Task: estimate the TM result for Ca2AlBiO6 (P21/c, no. 14).
Answer: computed smallest direct gap 2.307 eV